DFT results

At the HSE06+D3 level, Hf4TeS3H4Br4 (R3m) shows a volume of 18.8 Å³ per atom.
According to r²SCAN, FeGa4Al (I4/mcm, no. 140) has a volume of 15.7 Å³ per atom.